Computed values

At the r2SCAN+rVV10 level, the reaction O-H* + HfCl4 → O-HfCl3* + HCl (first ligand exchange) on 4H-SiC(0001), with one OH on each top Si atom (surface supercell of 0.98 nm²) (remark: on the hexagonally stacked one of this polytype's two terraces) shows a length of the new Hf-O bond in the product of 1.97 Å.

At the r2SCAN+rVV10 level, the reaction O-H* + Hf(NMe2)4 → O-Hf(NMe2)3* + HNMe2 (first ligand exchange) on hydroxylated monoclinic ZrO2(-111) with 4.5 bridging OH/nm² (surface supercell of 1.33 nm²) shows a length of the new Hf-O bond in the product of 2.21 Å.